First-principles data

We ran HSE06 on triclinic In₂ZnS₂TeSe (P1) (remark: doubtful: it includes the strain energy of another functional's geometry) and found that its energy of mixing from ZnIn2S2Se2 and ZnIn2S2Te2 in the P1 structure is 2.497 meV/atom.